DFT results

We ran a mean-field microkinetic model on r²SCAN+rVV10//rev-vdW-DF2 (worse than guessing on published processes) on thermal ALD cycle MoOCl$_{3}$/purge/NH$_{3}$/purge/H$_{2}$/purge for Mo growth on Mo(110) (doses: 10 Pa for 2 s then 100 Pa for 10 s then 100 Pa for 10 s, with 5 s purges) (remark: this model missed its lab check; saturation is unsure, as dense layers rebuild the surface; no growth of Mo, with solid MoN favoured; that may be false, as this functional puts deposition too far uphill) and found that its net growth per cycle (GPC) of Mo at 200 °C is 0.00 atoms/nm², its net growth per cycle (GPC) of Mo at 300 °C is 0.00 atoms/nm² and its net growth per cycle (GPC) of Mo at 400 °C is 0.00 atoms/nm².